DFT results

Q: What does r2SCAN+rVV10//rev-vdW-DF2 give for the reaction SiH3CH3* → CH3* + SiH3* on Si-terminated Mo3Si(110) precovered with 7.4 CH3 per nm² (1.35 nm² cell) (remark: the same calculation in rev-vdW-DF2 missed its lab check on clean surfaces' barriers; the layer rearranges into a lower form than its reference; the layer has a lower arrangement that the search missed; the layer rearranges into a higher form than its reference, and a lower one may exist)?
A: The activation energy of the reverse reaction from the separately adsorbed products is 0.29 eV.

Task: estimate the r2SCAN+rVV10//rev-vdW-DF2 result for CH$_3$OH* dissociation to CH$_2$OH* + H* on Cl/Mo(110) with 5.3 Cl atoms/nm² (1.12 nm² cell) (remark: the same calculation in rev-vdW-DF2 missed its lab check on clean surfaces' barriers; the layer rearranges into a higher form than its reference, and a lower one may exist; the barrier may be too high, as the path starts above the reactants' lowest state).
Answer: activation energy of the reverse reaction from the separately adsorbed products 1.01 eV

Task: estimate the optB88-vdW//rev-vdW-DF2 result for SiHCl$_3$(ads) → SiHCl$_2$(ads) + Cl(ads) on NbSi$_2$(10$\bar{1}$2) (Si termination, Si precoverage 13.7 nm⁻²) (1.53 nm² cell) (remark: the same calculation in rev-vdW-DF2 missed its lab check on clean surfaces' barriers; the surface itself rearranges; the layer has a lower arrangement that the search missed).
Answer: activation energy of the reverse reaction from the separately adsorbed products 1.99 eV

Task: estimate the optB88-vdW//rev-vdW-DF2 result for Si$_3$H$_8$* → SiH$_3$SiH$_2$SiH$_2$* + H* on Co/Si-terminated CoSi(100) with 1.9 (Cp) per nm² already adsorbed (1.56 nm² cell) (remark: the same calculation in rev-vdW-DF2 missed its lab check on clean surfaces' barriers; an adsorbate has partly split).
Answer: activation energy of the reverse reaction from the separately adsorbed products 0.61 eV

Task: estimate the RPBE//rev-vdW-DF2 result for the reaction Si3H8* → SiH3SiHSiH3* + H* on Ni-terminated δ-Ni2Si(100) (axes b < a < c) precovered with 13.4 Si per nm² (1.05 nm² cell) (remark: the surface itself rearranges).
Answer: activation energy of the reverse reaction from the separately adsorbed products 2.01 eV

Task: estimate the optB88-vdW//rev-vdW-DF2 result for the reaction HF* → F* + H* on Si-terminated PtSi(011) (axes b < a < c) precovered with 5.7 F per nm² (1.58 nm² cell) (remark: the same calculation in rev-vdW-DF2 missed its lab check on clean surfaces' barriers; the surface itself rearranges; the layer rearranges into a lower form than its reference; an adsorbed state may be short-lived; counts from the reactant's rearranged layer; the top may be too high, as its layer is in a higher form than the reactant's).
Answer: activation energy of the reverse reaction from the separately adsorbed products 1.69 eV

Q: What does RPBE//rev-vdW-DF2 give for SiH$_3$Cl* → SiH$_3$* + Cl* on Ni/Si-terminated NiSi(111) with 1.9 (Cp) per nm² already adsorbed (1.54 nm² cell)?
A: The activation energy of the reverse reaction from the separately adsorbed products is 1.67 eV and the TS energy vs. gas-phase reactant is 0.47 eV.

Q: What does RPBE//rev-vdW-DF2 give for the reaction Si$_3$H$_8$* → SiH$_3$SiHSiH$_3$* + H* on Ru/Si-terminated CsCl-type RuSi(110) with 6.2 CO per nm² preadsorbed (0.97 nm² cell) (remark: an adsorbed state may be short-lived; the barrier may be too high, as the path starts above the reactants' lowest state)?
A: The activation energy of the reverse reaction from the separately adsorbed products is 0.91 eV.